## TlCr5Se8 (thallium chromium selenide) (P-1, #2), Cr-site Ni (site 1 of 3), 1/10 substitution
TM results
remark: doubtful: it includes the strain energy of another functional's geometry
substitution energy E_sub: 1.12 eV

## intermetallic FeRhCo2 (I-4m2, #119), Rh-site Mn, 1/8 substitution
DFT-r2SCAN results
electronic density of states near the Fermi level (within about 0.4 eV): 0.773 states/eV per atom
near-EF spin polarization: -59.77 %
net magnetic moment of the simulation cell (spin only): 63.68 Bohr magnetons
largest atomic spin magnetic moment: 3.622 Bohr magnetons